First-principles data

| Crystal | System | Functional | Remark | Gibbs free energy of reaction at 25 °C with each gas at 1 bar [eV] | Gibbs free energy of reaction at 400 °C with each gas at 1 bar [eV] | Gibbs free energy of reaction at 900 °C with each gas at 1 bar [eV] |
|---|---|---|---|---|---|---|
| vitreous GeS2 | reaction Ge-S + HBr → Ge-Br + H-S of one molecule with one Ge-S bond, for one representative 2.21 Å Ge–S bond, attacked Ge coordinated by 4 S, leaving S by 2 Ge, Ge–S–Ge angle 98° | r²SCAN+rVV10 | this method missed its lab check on reaction energies; a learned potential made the glass; other bonds change too | 0.43 | 0.97 | 1.64 |
| vitreous InGaZnO4 | reaction Ga-O + NH3 → Ga-NH2 + H-O of one molecule with one Ga-O bond, one 1.85 Å bond screened for low product energy, nearest neighbours 5 O for the attacked Ga and 1 Ga plus 2 In for the leaving O, whose remaining bonds lie 97° and 150° from this one | r²SCAN+rVV10 | this method missed its lab check on reaction energies; a learned potential made the glass; other bonds change too; the search is unsure in glasses with a metal; the attacked bond doesn't fully break; includes a lasting rearrangement of the glass | 0.37 | 1.02 | 1.84 |
| Si40O40N18C10H14 model of amorphous SiOCN with 11 at.% hydrogen | reaction Si-N + CH3OH → Si-OCH3 + H-N of one molecule with one Si-N bond, at a single typical bond 1.78 Å long, where the attacked Si has 1 Si–O, 2 Si–N and 1 Si–C bonds and the leaving N has 3 N–Si bonds, the reacting one at 109° and 126° to the others | r²SCAN+rVV10 | this method missed its lab check on reaction energies; the glass is a bond-switching model; the attacked bond doesn't fully break | 2.20 | 2.96 | 3.92 |
| vitreous HfAl2O5 | reaction Hf-O + NH3 → Hf-NH2 + H-O of one molecule with one Hf-O bond, one typical site: 2.12 Å bond, attacked Hf with 6 O neighbors, leaving O with 2 Al and 1 Hf neighbors, angles to the bond 117° and 132° | r²SCAN+rVV10 | this method missed its lab check on reaction energies; a learned potential made the glass; other bonds change too; the search is unsure in glasses with a metal; the attacked bond doesn't fully break | 2.45 | 3.10 | 3.93 |